{"formula": "glassy InGaZnO4", "case": "O atom (bonded to 1 In, 1 Ga and 1 Zn; 2.97 Å from the defect) at an O vacancy holding one H (charge +1; as H on metal; the missing O was bonded to 3 In and 1 Zn; nearest metals Zn at 2.1 Å, In at 2.1 Å, In at 2.6 Å, In at 2.8 Å and Ga at 3.0 Å)", "xc": "HSE06 on r²SCAN geometries", "remark": "such values missed their lab check; a learned potential made the glass; the structure isn't a minimum in HSE06", "oxygen-17 quadrupolar coupling C_Q [MHz]": 5.39}